Calculated properties

## CuAuSn (I4/mmm), +1.5% uniaxial strain along [110]
r2SCAN meta-GGA results
min. optical phonon freq. at Γ (imag. as negative): 23.47 cm^-1

## Ta5Cr (P4/mmm, No. 123)
HSEsol results
min. optical phonon freq. at Γ (imag. as negative): 33.87 cm^-1

## La2BCl (R-3m, No. 166)
HSE06 hybrid DFT results
min. optical phonon freq. at Γ (imag. as negative): -265.9 cm^-1

## nickel pyroarsenate (C2/m, No. 12), external pressure of 15 GPa
PBEsol0 results
min. optical phonon freq. at Γ (imag. as negative): -132.2 cm^-1